Calculations on a 4-layer stack of WSi2N4 in AbBcBbA BcCaCcB CaAbAaC AbBcBbA stacking (bottom-up stacking notation, uppercase anions) with DFT (LDA) (remark: not checked against measurements) yield a mean electrostatic potential at layer 2's atoms minus layer 1's (from the bottom) of 140.7 mV, a mean electrostatic potential at layer 3's atoms minus layer 2's (from the bottom) of 140.7 mV and a mean electrostatic potential at layer 4's atoms minus layer 3's (from the bottom) of 136.0 mV.
Calculations on a 5-layer stack of MoS2 in AbA BcB CaC BcB AbA stacking (bottom-up stacking notation, uppercase anions) with HSE06 on r2SCAN+rVV10 geometries (remark: not checked against measurements) yield a mean electrostatic potential at layer 2's atoms minus layer 1's (from the bottom) of -43.3 mV, a mean electrostatic potential at layer 3's atoms minus layer 2's (from the bottom) of -50.4 mV, a mean electrostatic potential at layer 4's atoms minus layer 3's (from the bottom) of 50.4 mV and a mean electrostatic potential at layer 5's atoms minus layer 4's (from the bottom) of 43.3 mV.
With rev-vdW-DF2, we obtain for a 5-layer stack of BN in Ab Bc Cb Bc Cb stacking (bottom-up stacking notation, uppercase anions) (remark: not checked against measurements) a mean electrostatic potential at layer 2's atoms minus layer 1's (from the bottom) of 161.0 mV, a mean electrostatic potential at layer 3's atoms minus layer 2's (from the bottom) of 6.1 mV, a mean electrostatic potential at layer 4's atoms minus layer 3's (from the bottom) of -1.4 mV and a mean electrostatic potential at layer 5's atoms minus layer 4's (from the bottom) of -28.6 mV.
Calculations on a 5-layer stack of WS2 in AbA BcB CbC AcA CaC stacking (bottom-up stacking notation, uppercase anions) with rev-vdW-DF2 (remark: not checked against measurements) yield a mean electrostatic potential at layer 2's atoms minus layer 1's (from the bottom) of -52.4 mV, a mean electrostatic potential at layer 3's atoms minus layer 2's (from the bottom) of 0.1 mV, a mean electrostatic potential at layer 4's atoms minus layer 3's (from the bottom) of 60.6 mV and a mean electrostatic potential at layer 5's atoms minus layer 4's (from the bottom) of -8.3 mV.
Calculations on a 4-layer stack of InSe in AbbA BccB CaaC AccA stacking (bottom-up stacking notation, uppercase anions) with rev-vdW-DF2 with spin-orbit coupling (remark: not checked against measurements) yield a mean electrostatic potential at layer 2's atoms minus layer 1's (from the bottom) of 12.5 mV, a mean electrostatic potential at layer 3's atoms minus layer 2's (from the bottom) of -9.7 mV and a mean electrostatic potential at layer 4's atoms minus layer 3's (from the bottom) of -19.2 mV.
Calculations on 4-layer WSe2 with AbA CaC AcA CaC stacking (bottom-up stacking notation, uppercase anions) with HSE06 on r2SCAN+rVV10 geometries (remark: not checked against measurements) yield a mean electrostatic potential at layer 2's atoms minus layer 1's (from the bottom) of 52.1 mV, a mean electrostatic potential at layer 3's atoms minus layer 2's (from the bottom) of 0.4 mV and a mean electrostatic potential at layer 4's atoms minus layer 3's (from the bottom) of -7.5 mV.
Calculations on a 5-layer stack of GaSe in AbbA BccB CaaC AbbA BccB stacking (sites lettered from the bottom, anions in capitals) with rev-vdW-DF2 with spin-orbit coupling (remark: not checked against measurements) yield a mean electrostatic potential at layer 2's atoms minus layer 1's (from the bottom) of -11.9 mV, a mean electrostatic potential at layer 3's atoms minus layer 2's (from the bottom) of -21.9 mV, a mean electrostatic potential at layer 4's atoms minus layer 3's (from the bottom) of -24.7 mV and a mean electrostatic potential at layer 5's atoms minus layer 4's (from the bottom) of -36.1 mV.
With rev-vdW-DF2 with spin-orbit coupling, we obtain for a stack of α-In2Se3 (fourfold side down), α-In2Se3 (fourfold side up) and α-In2Se3 (fourfold side down) (bottom to top) in AbBcA CbAaC BcCaB stacking (bottom-up stacking notation, uppercase anions) (remark: not checked against measurements) a mean electrostatic potential at layer 2's atoms minus layer 1's (from the bottom) of -28.4 mV and a mean electrostatic potential at layer 3's atoms minus layer 2's (from the bottom) of -6.2 mV.
Calculations on a 4-layer stack of H-MoTe2 in AbA BcB CbC BaB stacking (bottom-up stacking notation, uppercase anions) with rev-vdW-DF2 (remark: not checked against measurements) yield a mean electrostatic potential at layer 2's atoms minus layer 1's (from the bottom) of -45.4 mV, a mean electrostatic potential at layer 3's atoms minus layer 2's (from the bottom) of -3.7 mV and a mean electrostatic potential at layer 4's atoms minus layer 3's (from the bottom) of -64.1 mV.
Calculations on multilayer MoSe2 with 6 layers ordered AbA, BcB, CaC, AbA, BcB, CaC from the bottom up (bottom-up stacking notation, uppercase anions) with HSE06 on r2SCAN+rVV10 geometries (remark: not checked against measurements) yield a mean electrostatic potential at layer 2's atoms minus layer 1's (from the bottom) of -38.8 mV, a mean electrostatic potential at layer 3's atoms minus layer 2's (from the bottom) of -48.2 mV, a mean electrostatic potential at layer 4's atoms minus layer 3's (from the bottom) of -48.7 mV, a mean electrostatic potential at layer 5's atoms minus layer 4's (from the bottom) of -48.8 mV and a mean electrostatic potential at layer 6's atoms minus layer 5's (from the bottom) of -54.8 mV.
With optB86b-vdW, we obtain for a stack of α-In2Se3-type In2S3 (fourfold side up), α-In2Se3-type In2S3 (fourfold side down) and α-In2Se3-type In2S3 (fourfold side up) (bottom to top) in AcBbA BcCaB CbAaC stacking (bottom-up stacking notation, uppercase anions) (remark: not checked against measurements) a mean electrostatic potential at layer 2's atoms minus layer 1's (from the bottom) of 25.0 mV and a mean electrostatic potential at layer 3's atoms minus layer 2's (from the bottom) of 3.2 mV.